- amorphous Si$_{3}$N$_{4}$ with 4.3×10¹⁴ cm⁻² NH$_{2}$ and 4.3×10¹⁴ cm⁻² NH, tricarbonyl(trimethylenemethane)ruthenium adsorbed, 1.16 nm² supercell: HSE06-D3(BJ)//r2SCAN+rVV10 (remark: not checked against measurements; one patch of a glass that a learned potential made; the slab has a lower form) adsorption energy for molecular (undissociated) adsorption, negative if favorable -0.76 eV
- W(110) (clean surface), tricarbonyl(trimethylenemethane)ruthenium adsorbed on a full inhibitor layer of acetic acid (bound by AcOH → C2H3O2* + ½ H2; 7.4 per nm²), less one molecule per cell,, 1.48 nm² supercell: optB88-vdW//r2SCAN+rVV10 (remark: not checked against measurements) adsorption energy for molecular (undissociated) adsorption, negative if favorable -0.41 eV
- clean TiN(100) surface, H2 adsorbed on a full inhibitor layer of hexamethyldisilazane (bound by SiMe3(NHSiMe3) → Si2C6H18N* + ½ H2; 1.7 per nm²), 1.78 nm² supercell: optB88-vdW//r2SCAN+rVV10 (remark: r2SCAN+rVV10 missed its lab check on layers' densities and losses) adsorption energy for molecular (undissociated) adsorption, negative if favorable -0.07 eV
- Ru(0001) (clean surface), bis(cyclopentadienyl)ruthenium adsorbed, 1.01 nm² supercell: r2SCAN+rVV10 (remark: crowded by its periodic images; the adsorbed molecule has a nearly broken bond) adsorption energy for molecular (undissociated) adsorption, negative if favorable -2.71 eV